First-principles data

Q: What does HSE12s give for Mo2P3 (P-6m2)?
A: The lowest ω<sub>opt</sub>(Γ) (< 0 if imaginary) is 153.8 1/cm.

Task: estimate the r2SCAN result for Co<sub>3</sub>FePt<sub>2</sub> (P2/m) (remark: doubtful: the cells may differ in a second way, such as a distortion that only some of them made, so their differences needn't come from the stated change).
Answer: lowest ω<sub>opt</sub>(Γ) (< 0 if imaginary) 73.96 1/cm

Q: What does HSE06 give for L12 PtAu3 (Pm-3m)?
A: The lowest ω<sub>opt</sub>(Γ) (< 0 if imaginary) is 92.28 1/cm.

Q: What does PBEsol give for hcp Fe (P63/mmc) (+0.75% biaxial strain in the (11-20) plane)?
A: The lowest ω<sub>opt</sub>(Γ) (< 0 if imaginary) is 239.5 1/cm.

Task: estimate the r2SCAN result for AsAuPb (P3m1).
Answer: lowest ω<sub>opt</sub>(Γ) (< 0 if imaginary) 46.27 1/cm

Q: What does PBEsol give for Rh<sub>3</sub>Ti (Pm-3m) (+1.5% uniaxial strain along [001])?
A: The lowest ω<sub>opt</sub>(Γ) (< 0 if imaginary) is 166.8 1/cm.

Task: estimate the PET-OMAD-S+D3(BJ) (machine-learned potential) result for CuInSe<sub>2</sub> (Pm) (at 0.5 GPa).
Answer: lowest ω<sub>opt</sub>(Γ) (< 0 if imaginary) 86.50 1/cm

Q: What does rVV10 give for BS (P-3m1)?
A: The lowest ω<sub>opt</sub>(Γ) (< 0 if imaginary) is 202.4 1/cm.